compound  space group  case  theory  remark  result
TiP2O6F2  P-3m1  -  r2SCAN  doubtful  hole effective mass (harmonic mean over directions) 1.940 mₑ
Sr<sub>5</sub>Bi<sub>2</sub>O<sub>2</sub>  No. 123  -  PBEsol  -  hole effective mass (harmonic mean over directions) 0.163 mₑ; Hill-averaged shear modulus G<sub>H</sub> 25.99 GPa; Hill Young's modulus E<sub>H</sub> 65.63 GPa; C<sub>11</sub> 73.25 GPa; C<sub>12</sub> 48.27 GPa; C<sub>13</sub> 21.60 GPa
K<sub>2</sub>HgGeSe<sub>4</sub>  No. 121  -  HISS  doubtful  hole effective mass (harmonic mean over directions) 1.078 mₑ
Na<sub>2</sub>TeF<sub>6</sub>  No. 149  -  WC  doubtful  hole effective mass (harmonic mean over directions) 3.089 mₑ
rhombohedral AlCl₃  R-3, no. 148  freestanding sheet, 1 layer  r2SCAN+rVV10  doubtful  hole effective mass (harmonic mean over directions) 1.907 mₑ
Cd<sub>3</sub>Al<sub>2</sub>GaAs<sub>3</sub>Se<sub>3</sub>  No. 8  -  r2SCAN+D4  -  hole effective mass (harmonic mean over directions) 0.216 mₑ
CaBi<sub>2</sub>S<sub>4</sub>  No. 166  -  r2SCAN+D3(BJ)  -  hole effective mass (harmonic mean over directions) 0.902 mₑ
InGaSSe  P2/m  -  EV93  -  hole effective mass (harmonic mean over directions) 0.606 mₑ